Relaxed structures from a DFT study of the etch step *Al + *OH + HCl(g) → *Al-Cl + H2O(g) (HCl turning OH into H2O) on amorphous Al2O3 with 7.2 OH per nm²

They can include metastable forms and reference structures, such as a clean host or a free molecule. Learned potentials proposed many of the starting structures, and made any amorphous part.

A slab (Al36ClH13O60), relaxed in r2SCAN+rVV10 with the first 52 atoms held:
110
Lattice="10.3634 0 0 -0.0736 10.699 0 0 0 25" pbc="T T F"
H 0.559 4.656 6
H 9.607 0.713 6.199
H 5.632 10.403 6.731
O 0.467 5.129 6.829
O 9.748 10.666 6.761
H 9.216 6.821 7.071
O 5.081 10.394 7.52
H 5.85 3.325 7.611
H 1.074 0.032 7.696
O 8.667 6.339 7.703
O 9.895 2.857 7.856
O 7.309 9.059 7.923
O 7.394 1.112 8.008
O 5.21 2.731 8.013
O 2.407 3.369 8.13
Al 9.449 4.684 8.081
Al 1.776 5.05 8.104
O 2.843 6.349 8.106
Al 8.641 10.293 8.097
O 1.708 0.529 8.281
Al 1.059 2.227 8.485
Al 5.694 1.061 8.626
O 7.882 4.029 8.639
O 9.609 8.793 8.656
Al 8.473 2.212 8.85
Al 5.698 9.097 8.78
Al 8.071 7.672 8.858
O 3.776 9.044 9.201
Al 3.864 3.176 9.336
O 0.419 4.942 9.326
O 9.387 0.712 9.424
Al 3.141 7.388 9.432
O 4.031 1.361 9.509
O 6.329 7.542 9.528
Al 2.936 10.63 9.5
O 5.972 10.427 9.972
Al 6.879 4.149 10.114
O 0.801 2.328 10.245
O 5.134 4.168 10.174
Al 10.305 8.272 10.16
O 1.593 7.613 10.329
O 9.011 7.104 10.36
O 7.605 2.534 10.503
O 2.728 4.054 10.619
Al 0.226 0.58 10.739
O 4.096 6.629 10.674
Al 0.954 4.024 10.781
O 1.936 10.629 10.955
O 7.274 5.504 11.122
Al 5.875 6.843 11.183
O 9.971 9.604 11.252
Al 4.009 4.947 11.604
Al 5.886 10.118 11.641
Al 8.89 5.93 11.7
O 10.057 4.549 11.952
Al 8.013 1.818 12.091
Al 1.992 7.267 12.081
O 9.743 1.326 12.211
O 6.376 8.45 12.194
O 4.388 10.528 12.508
O 6.883 0.553 12.578
O 2.48 5.652 12.571
O 5.236 5.973 12.621
O 0.278 7.431 12.671
Al 2.55 10.403 12.684
O 4.517 3.567 12.769
Al 10.095 9.13 12.896
O 2.734 8.541 13.057
O 7.627 3.121 13.18
O 2.313 1.425 13.328
O 8.619 5.929 13.51
O 0.879 10.228 13.535
Al 0.394 1.208 13.716
Al 3.494 2.591 13.834
Al 6.012 3.335 13.788
Al 9.683 4.366 13.812
Al 7.072 8.509 13.876
Al 5.362 0.235 14.036
O 8.822 8.619 13.962
O 0.312 2.919 14.332
Al 2.274 5.363 14.32
Al 5.139 6.146 14.327
O 5.068 1.905 14.498
O 0.554 5.517 14.535
Al 9.967 7.044 14.458
H 1.251 3.253 14.655
O 2.633 3.747 14.798
O 6.499 7.147 14.804
O 6.628 9.995 14.789
O 9.392 0.931 14.922
O 6.052 4.719 14.917
O 3.501 6.593 14.863
Al 2.848 8.332 14.91
O 3.896 9.941 14.927
Al 7.65 5.631 15.098
O 1.009 8.045 15.191
O 8.661 4.137 15.34
Al 8.049 10.656 15.67
Al 9.168 2.515 15.873
O 8.867 6.746 15.937
H 3.892 10.104 15.886
H 0.885 8.221 16.135
H 8.582 7.588 16.35
O 7.609 1.562 16.377
O 8.491 9.41 16.789
H 7.046 1.754 17.127
Cl 3.005 8.529 17.19
O 10.137 2.46 17.281
H 0.293 3.205 17.578
H 9.003 9.637 17.567
